| compound | symmetry | functional | remark | mixing enthalpy with respect to P4/mbm Hf2TiSi2 and P4/mbm Hf2TiGe2 [meV/atom] |
|---|---|---|---|---|
| Hf4Ti2SiGe3 | Amm2, #38 | DFT (LDA) | doubtful: it includes the strain energy of another functional's geometry | 0.583 |